bilayer of GaSe-type GaInS2 (S-Ga-In-S from the bottom) on PtSe2 in AbC AccA stacking, sites lettered from the bottom, anions in capitals, strained to a common lattice | LDA (remark: not checked against measurements) | interlayer distance between facing atomic planes 2.828 Å | electrostatic potential of the top vacuum region relative to the bottom one -198.3 mV | rigid-layer shear mode frequency 18.7 cm⁻¹ | interlayer breathing mode of rigid layers 27.1 cm⁻¹
gas-phase oxidative addition Rh(EtCp) + HF → RhH(EtCp)F | r²SCAN-D4//ωB97X-D3(BJ) (remark: the same calculation in ωB97M-V missed its lab check on activation energies) | activation enthalpy ΔH‡ at 298 K for the singlet pathway from isolated reactants -29.9 kJ/mol
hexagonal vanadium aluminum carbide (space group #194), vacancy-assisted Mg migration, on Al's site, paired with a vacancy of Al | optB86b-vdW on r²SCAN geometries (remark: the same calculation in r2SCAN missed its lab check) | activation energy for diffusion with a frozen-in vacancy concentration 0.86 eV
loss of one H atom from adsorbed CH3CHNCH3 to the Co/Si-terminated CoSi2(110) surface, leaving CH3CNCH3* and H* | rev-vdW-DF2 | breaking C-H bond distance at the TS 1.50 Å | TS imaginary mode frequency with a frozen slab (absolute value) 671 cm⁻¹ | Q_ads^TS (Bader, net) -1.19 e | ZPE correction to the forward barrier -0.16 eV
orthorhombic rhodium silicide (space group #62), randomly distributed O interstitials, 12.0 per 100 lattice sites, atoms at rest, averaged over directions | LDA + Kubo-Greenwood on PBEsol geometries (remark: not checked against measurements; the true value may be far higher, owing to localization; the host has few or slow carriers, so it may be off severalfold; a cell changed shape, which a film might not allow) | residual (zero-temperature) resistivity 300 μΩ cm | specific residual resistivity of the defects ρ0/c 25 μΩ cm per % of sites
zinc-blende GaAs (space group F-43m), N on As's site next to interstitial H, net spin 1 μB at charge 0 and 0 μB at charge -1, in a metastable form at charge -1 | DD-r²SCAN (remark: one charge would lose its carrier to a band; such values missed their lab check) | relaxation energy in charge state 0, from the equilibrium geometry of charge state -1 0.32 eV | Huang–Rhys S of the final charge state 0 after a vertical transition at the geometry of charge state -1 20 | effective phonon energy at charge 0, 0/-1 configuration coordinate 16 meV | relaxation energy in charge state -1, from the equilibrium geometry of charge state 0 0.25 eV | Huang–Rhys S of the final charge state -1 after a vertical transition at the geometry of charge state 0 15 | effective phonon energy at charge -1, 0/-1 configuration coordinate 16 meV
bilayer of ZrSSe (S-Zr-Se from the bottom) on ZrSSe (Se-Zr-S from the bottom) sliding from AcB CaB to AcB AbC stacking, sites lettered from the bottom, anions in capitals | r²SCAN+rVV10 (remark: this method missed its lab check) | shear domain wall width (Frenkel-Kontorova model) 4.70 nm
polar orthorhombic (Pca21) Hf0.5Zr0.5O2 with Ba on 3.12% of the cation sites and compensating vacancies on 1.56% of the O sites, (001) film at -3% biaxial strain, one quasi-random Zr16Hf15BaO63 cell, lowest unconstrained path found for polarization reversal in 32 formula units | r2SCAN (remark: not checked against measurements; the path passes a structure below both polar states) | activation barrier for ferroelectric switching 24.2 meV per formula unit